Computed values

Calculations on Ni₃MnSc₂ (Cmmm) (uniaxial [001] strain of +1.6%) with WC yield a DOS near E_F (about ±0.2 eV) of 0.729 states/eV per atom, a spin polarization near the Fermi level of -27.53 % and a largest on-site spin moment of 3.323 μB.

Calculations on TaZrSTe₃ (P3m1) (biaxially strained by -3% in the (0001) plane) with optB88-vdW yield a DOS near E_F (about ±0.2 eV) of 0.668 states/eV per atom and a half-trace of the in-plane stress tensor (compression negative) of -3.312 GPa.

Calculations on HgPb₄STe₄ (I4mm) with r²SCAN+rVV10 yield a DOS near E_F (about ±0.2 eV) of 0.317 states/eV per atom.

Calculations on Ga₃Cd (Cmmm) (uniaxial [010] strain of +2%) with r²SCAN+D4 yield a DOS near E_F (about ±0.2 eV) of 0.336 states/eV per atom and an average v_F of 12.39 10⁵ m/s.